| compound | space group | method | ρ [g/cc] | E_hull (compound itself excluded from the hull) [meV/atom] | crystal binding energy relative to isolated atoms [eV/atom] | total density of states (TDOS) at EF [per eV per atom] |
|---|---|---|---|---|---|---|
| VMo2C2 | Cmcm | r2SCAN meta-GGA | 8.22 | 102 | 6.46 | 0.51 |